With PBEsol+D3, we obtain for BaAlGaO4 (space group Cc, no. 9) an average electron effective mass of 0.40 m_0.

With r2SCAN meta-GGA, we obtain for PbAl2SnO6 (space group Amm2, no. 38) an average electron effective mass of 0.60 m_0.

With mBEEF, we obtain for Sr2TeBr2 (space group R-3m, no. 166) an average electron effective mass of 0.64 m_0.

Calculations on CsCdSb (space group P63/mmc, no. 194) with PBEsol+D3(BJ) (remark: doubtful: the gap is so narrow that the bands may be inverted) yield an average electron effective mass of 0.03 m_0.